With HSE, we obtain for a defect pair of substitutional Mn on the Ga site and interstitial Be in wurtzite gallium nitride (charge +2, spin 2, about Cs symmetry, nucleus: Mn with 4 N at 1.93 to 2.21 Å, part of the defect and with the most spin) (remark: not checked against measurements) a C_Q(⁵⁵Mn) of 77.6 MHz and an electric field gradient asymmetry parameter of 0.23.

Calculations on the reactant-side complex in the gas-phase protolytic ligand exchange ScCl3 + CH3C(O)OH → Sc(CH3C(O)O)Cl2 + HCl (multiplicity: singlet) with PBE0-D3(BJ)//ωB97X-D3(BJ) (remark: not checked against measurements) yield a H_rel (298 K, separated reactants as zero) of -165.6 kJ/mol.

With rev-vdW-DF2, we obtain for an ordered monolayer of the phosphonic acid C12H27O3P (R-PO(OH)2 → RPO3H* + ½ H2, R = dodecyl) on bare NiAl(110) (3.46 molecules per nm², 2 per cell) (remark: not checked against measurements) a monolayer formation energy per molecule from the uncoated substrate and the vapor (negative values favorable) of -3.18 eV, an areal reaction energy ΔE/A (uncoated surface and gas as reference, ΔE < 0 favorable) of -11.0 eV/nm² and a work function of the unfunctionalized surface of 4.92 eV.

With r²SCAN with HSE06 band edges, we obtain for substitutional Bi on the Dy site in cubic dysprosium oxide in Ia-3, #206 (lattice site of multiplicity 8 and Wyckoff letter a, bonded to 6 O, bond lengths averaging 2.28 Å) (remark: spin-orbit coupling matters here, and is left out; the host's gap may be too narrow; 4f levels left out) a transition level ε(2+/0) measured from the VBM of 1.73 eV, a transition level ε(2+/0) measured down from the CBM of 3.72 eV, a transition level ε(0/2−) measured from the VBM of 4.73 eV and a transition level ε(0/2−) measured down from the CBM of 0.72 eV.

With r²SCAN+rVV10, we obtain for Mn on Sb's site in rhombohedral Sb2Te3 in R-3m a nearest-neighbor Mn-Te distance (charge state -1) of 2.88 Å and an off-center displacement of Mn (charge state -1) of 0.14 Å.

With PBEsol on rescaled r²SCAN geometries, we obtain for an extra He atom in amorphous MoN (mean over cells, without zero-point energy) (remark: not checked against measurements; a learned potential made the glass) a ΔE_sol,min per atom (He gas reference) of 0.91 eV.

With r²SCAN-D4/SMD//B3LYP-D4, we obtain for Si–O bond cleavage in Si(OH)F2-OSiH3 (a cluster model of SiO2) by HF in aqueous solution (4 extra explicit H2O, [etchant] = 1 M, associative alternative to the lowest pathway found) (remark: this method missed its lab check) a Gibbs energy of activation at 25 °C taken as the largest increase from the reactants or any preceding minimum of 32.4 kJ/mol.

With HSE, we obtain for N on O's site next to W on Hf's site in HfZrO4 in Pc (an ordered alloy, in its lowest form at each charge) (remark: the supercell may bias an open shell's anisotropy; not checked against measurements) a biaxial strain coefficient of the formation energy, (001) plane, tensile strain positive, charge state q = 0 of -39 meV/% and a dE_f/dε (uniaxial stress ∥ [100], tensile ε > 0, q = 0) of -57 meV/%.

Calculations on the reaction Se-Se + H2O → Se-OH + H-Se of one molecule with one Se-Se bond in non-crystalline As2Se3 (lowest located in a site search for this bond type) with PBE0-D3(BJ) on r²SCAN+rVV10 geometries (remark: the same calculation in r2SCAN+rVV10 missed its lab check on reaction energies; a learned potential made the glass) yield an energy of the product minus that of the free molecule plus the empty glass of 0.94 eV.

With B2GP-PLYP-D3(BJ)//ωB97X-D3(BJ), we obtain for the gas-phase electron-impact dissociative ionization MoCl5(NiPr2) + e⁻ → NiPr2⁺ (rearranged) + MoCl5 + 2e⁻ (remark: not checked against measurements) a thermodynamic energy threshold E_thr at 0 K of 5.77 eV.

Calculations on the reaction Si-O + NH3 → Si-NH2 + H-O of one molecule with one Si-O bond in non-crystalline Zn2SiO4 (at the barrier top, for a typical 1.61 Å bond whose attacked Si has 4 O neighbours and whose leaving O has 1 Si and 2 Zn neighbours at 108° and 143° to the bond) with r²SCAN+rVV10 (remark: a learned potential made the glass; other bonds change too; the attacked bond doesn't fully break) yield an imaginary vibrational frequency with the remaining glass atoms frozen of 106 cm⁻¹, a Si–O distance (attacked atom to leaving atom) of 1.75 Å, a distance of the molecule's nitrogen atom from the attacked silicon atom of 2.25 Å, a distance d(N–H) between the molecule's N and the H being transferred of 1.78 Å and a distance between the leaving O and the transferred H of 1.00 Å.

Calculations on a substitutional nitrogen impurity (N_O) in an amorphous oxide of Ga and Zn in the atomic ratio 2:1 (O site, d(O–Ga) = 1.83, 1.84 Å and d(O–Zn) = 2.02 Å in the pristine structure, E_F = E_CBM, chemical potentials from ½N2 and ½O2) with DD-PBE0 (remark: a learned potential made the glass; not checked against measurements, and a related check on crystals missed; a single hole may be bound too weakly; one site in one model) yield a ΔE_f (charge 0) of 4.59 eV.

Calculations on a defect pair of substitutional Cl on the O site and substitutional N on the O site in monoclinic zirconia (charge +1, spin 1/2, on the O site with 3 Zr at a mean 2.09 Å and the O site with 3 Zr at a mean 2.09 Å, about C1 symmetry, nucleus: Zr with 5 O at 2.04 to 2.24 Å, 1 N at 2.16 Å and 1 Cl at 2.63 Å, 2.16 Å from the atom with the most spin) with PBEsol on HSE06 geometries (remark: this charge is never the stable one; the isotropic part is numerically unsure by about 3 MHz; the isotropic part lacks core polarization) yield an isotropic hyperfine parameter a for zirconium-91 of 11.6 MHz.

Calculations on B on Si's site next to Cl on C's site in 4H-SiC in P63mc (4H polytype, charge -1, spin 1/2, on the hexagonal site of C and the quasi-cubic site of Si, about C1 symmetry, nucleus: Si with 4 C at 1.88 to 1.90 Å, 2.67 Å from the atom with the most spin) with HSE yield a spin-up minus spin-down electron count in the atom's Voronoi cell of 0.061 electrons, a local s-channel spin population (PAW-sphere projection) of 0.001 electrons, a N_p↑ − N_p↓ in the atom's PAW sphere of 0.002 electrons and a d-projected spin magnetization within the atom's PAW sphere of 0.015 electrons.

Calculations on an O vacancy near the interface of SiO2 on the polar faces of GaN (1.4 Å into the amorphous SiO2 from interface 2, the N face, (000-1), of GaN against SiO2) with HSE (remark: one site in one model; a metastable level; this method missed its lab check) yield a +1/0 CTL relative to the GaN VBM of 1.28 eV.

With HSE06 on r²SCAN geometries, we obtain for a Zn atom (bonded to 4 O at 1.85 to 2.12 Å) in amorphous Ga-Zn oxide (Ga:Zn = 1:1) (defect-free, quenched sample 4) (remark: such values missed their lab check; a learned potential made the glass) a ⁶⁷Zn quadrupole coupling C_Q (eQV_zz/h) of 27.0 MHz.